Calculations on Te-site-doped CdTe (F-43m) with 4.5×10²⁰ Sb atoms per cm³ (3.12% of that sublattice) (neutral dopant repeated periodically, cell clamped at the dopant-free r2SCAN+rVV10 lattice, SO coupling ignored) with LAK on r²SCAN geometries (remark: not checked against measurements) yield a Fermi level depth below the valence band maximum (undoped host, rigid-band approximation, same hole concentration) of 0.126 eV and a Fermi-level density of states N(EF) for the same number of holes in rigid host bands of 5.5e+21 per eV per cm³.

With DFT-r2SCAN, we obtain for rock-salt ZnO co-doped with 4.17 at.% Na and 4.17 at.% In (cation basis) (zero pressure, one Zn₄₄Na₂In₂O₄₈ SQS) (remark: the same calculation in r2SCAN+rVV10 missed its lab check) a relative energy with respect to the wurtzite phase of 158.6 meV per formula unit.

With r²SCAN+rVV10 on rescaled PBEsol geometries, we obtain for an atomic O adsorbate on the (111)-oriented surface of cubic Al (aluminum) (space group Fm-3m) (unreconstructed vicinal (332), close-packed B-type steps (triangular microfacet), terrace width 13.1 Å, one O per 8.5 Å of step length, O at a step site bound to 2 step-edge and 1 step-foot Al) (remark: not checked against measurements) a relative energy ΔE with respect to the most favorable terrace site of 0.13 eV.

Calculations on the surface reaction MoOCl₄* + SiI₃* → MoOCl₃* + SiClI₃* on an Si-terminated (10-11) slab of hexagonal MoSi₂ with harmonic transition-state theory on r²SCAN+rVV10//rev-vdW-DF2 (remark: the same calculation in rev-vdW-DF2 missed its lab check on barriers; the surface itself rearranges; the path may rise further; only an estimate, as no saddle converged; further bonds break past the saddle) yield a log10 kb (s⁻¹ per site, unit coverages) at 300 °C of 1.2.

With r²SCAN+rVV10, we obtain for a free-standing (111) film of 5 cation layers cut from non-polar orthorhombic (Pbcn) ZrO2 (indexed on a 5.0 × 5.6 × 5.2 Å cell, with 2 H2O taken up on each face per 48 Å² cell) (remark: this method missed its lab check; the Pbcn crystal isn't quite a minimum; the bare film is only metastable; it may have no barrier to the lower form; only metastable) an integral adsorption energy per H₂O, starting from the uncovered film (negative for exothermic uptake) of -1.778 eV.

Calculations on a carbon atom occupying an indium lattice site in c-indium oxide (host In site symmetry: C2, defect charge: +1, relaxed C position: off-site, akin to an interstitial-vacancy complex) with HSE06 (partly with r²SCAN force constants) + T-matrix (remark: not checked against measurements; the defect's scattering is probably a little low; a charged defect's resonance can depend on the cell's size; rough, as an atom is too loosely held to be harmonic) yield a ν_res, lowest resonant scattering frequency of phonons, sharp or broad, from phase shifts of 2.3 THz.

Calculations on an F atom (in CHF2; bonded to C; one of 2 alike) of reacted CF2 (turned into CHF2 (with H from the slab, on C)) on SiO₂(101) (α-cristobalite, 4.9 Si–CH₃ nm⁻²) (adsorbed at a surface density of 0.61 × 10¹⁴ per cm²) with r²SCAN on r²SCAN+rVV10 geometries (remark: other products may be lower) yield a ground-state QTAIM charge of F of -0.67 e, a Bader charge of F with the core hole (hole charge included) of 0.07 e, a change in adsorbate Bader electron population from the ground state to the core-hole state (overestimates electron transfer) of 0.35 and a spread of initial-state F 1s binding-energy shifts over like sites (maximum minus minimum) of 0.09 eV.

Calculations on the dissociation of adsorbed Ta(CH₃O)(NH₂) to adsorbed Ta(NH₂) and CH₃O on N-terminated ε-TaN(10-11) with RPBE//rev-vdW-DF2 yield an activation energy from the adsorbed reactant of 1.12 eV.

With ωB97X-D3(BJ), we obtain for the transition state of the gas-phase oxidative addition Rh(CH2CHCH2)(CO)2 + SiH4 → RhH(CH2CHCH2)(SiH3)(CO)2 (singlet path) an absolute frequency of the imaginary mode of 78 cm-1 and a sum of Hirshfeld atomic charges Σq over the fragment from reactant 1 of 0.11 e.

With r²SCAN with semicore states, we obtain for an O atom (bonded to 2 Ga and 1 Zn at 1.84 to 1.93 Å) in amorphous Ga-Zn oxide (Ga:Zn = 2:1) (defect-free, quenched sample 8) (remark: such values missed their lab check; a learned potential made the glass) a ¹⁷O quadrupole coupling C_Q (eQV_zz/h) of 5.30 MHz.

Calculations on Li/Hf co-doped zinc-blende AlN (2.08% Li and 4.17% Hf, as fractions of cation sites) (zero pressure, one Al₄₅Hf₂LiN₄₈ SQS) with DFT (LDA) (remark: not checked against measurements) yield a relative energy with respect to the wurtzite phase of 58.6 meV per formula unit.

Calculations on Hf(CH2)(CH3)Cp2 adsorbed on Hf/N-terminated HfN(100) with rev-vdW-DF2 yield an adsorbate net charge from Bader charge analysis of -0.70 e, a work function change upon adsorption at one adsorbate per 1.54 nm² of -0.13 eV and an upper end of the adsorbate's harmonic vibrational spectrum of 3160 cm-1.

With B3LYP-D4/C-PCM, we obtain for Si-O bond hydrolysis in Si(OH)₃-OPO(OH)₂ (cluster model of phosphosilicate glass) in water with NH₃ assistance (1 M etchant, 3 more waters treated explicitly, associative channel) (remark: this method missed its lab check) a ΔG(lower → upper point) at T = 25 °C using the barrier-determining pair from ωB97M-V of 65.2 kJ mol⁻¹.

With DFT-r2SCAN, we obtain for In-site-doped InAs (F-43m) with 5.6×10²⁰ Ti atoms per cm³ (3.12% of that sublattice) (neutral impurity centers of point symmetry -42m, periodically repeated, lattice vectors from the r2SCAN+rVV10 pristine crystal) (remark: not checked against measurements; another form is close in energy, and other methods may prefer it) a ⟨dNN⟩ around Ti of 2.532 Å, a Ti off-center displacement of 0.00 Å, a spin magnetic moment per dopant atom of 0.93 μB, an average distance from the original host atom to its nearest neighbors before substitution of 2.634 Å, a mean lattice strain Δa/a on cell relaxation of -0.104 % and a linear lattice strain per unit dopant concentration of -1.87 Å3.

With harmonic transition-state theory on r²SCAN+rVV10//rev-vdW-DF2, we obtain for the reaction SiCl* → Cl* + Si* on Si-terminated tetragonal WSi2(112) precovered with 12.1 O per nm² (1.24 nm² cell) (remark: the same calculation in rev-vdW-DF2 missed its lab check on clean surfaces' barriers; the surface itself rearranges; the layer rearranges into a higher form than its reference, and a lower one may exist; an adsorbed state may be short-lived; the barrier may be far too high, as the path may not begin at the reactant's lowest pose; the saddle has no imaginary mode on a rigid slab; may include a further rebuilding of the surface) a log₁₀ of the forward rate constant kf (s⁻¹) at 200 °C of 4.5, a log₁₀ of the forward rate constant kf (s⁻¹) at 300 °C of 5.9 and a log₁₀ of the forward rate constant kf (s⁻¹) at 400 °C of 6.9.

With r²SCAN+rVV10 with HSE06 band edges, we obtain for interstitial Cl in rhombohedral Bi2Se3 (space group R-3m) (remark: a lower state may be missing; this method missed its lab check) a most positive thermodynamically stable charge state of 1 e.